Computed values

## C2GeSi5 in Pmm2
PBEsol results
electronic DOS in a window of about ±0.2 eV centered on the Fermi energy: 0.123 states/eV per atom

## AuCuHfZn in F-43m
PBEsol results
electronic DOS in a window of about ±0.2 eV centered on the Fermi energy: 0.358 states/eV per atom
mean Fermi velocity ⟨v_F⟩: 5.955 10⁵ m/s
Hill shear modulus: 24.38 GPa
VRH-averaged elastic modulus E: 69.42 GPa
elastic stiffness coefficient c11: 161.9 GPa
elastic stiffness coefficient c12: 146.9 GPa

## Hg4S2SeTe in C2/m
LDA results
electronic DOS in a window of about ±0.2 eV centered on the Fermi energy: 0.466 states/eV per atom

## ReTa4 in R-3m
OFR2 results
electronic DOS in a window of about ±0.2 eV centered on the Fermi energy: 0.870 states/eV per atom

## C16 Zr2Ni in I4/mcm, +1.5% uniaxial strain along [110]
LAK results
electronic DOS in a window of about ±0.2 eV centered on the Fermi energy: 0.875 states/eV per atom

## Ge2IrLaPt in I-4m2
N12 results
electronic DOS in a window of about ±0.2 eV centered on the Fermi energy: 0.645 states/eV per atom

## LiRh2Zr in P4/mmm
TM results
electronic DOS in a window of about ±0.2 eV centered on the Fermi energy: 0.446 states/eV per atom
mean Fermi velocity ⟨v_F⟩: 5.059 10⁵ m/s

## C49 zirconium disilicide, at 12 GPa
LDA results
electronic DOS in a window of about ±0.2 eV centered on the Fermi energy: 0.186 states/eV per atom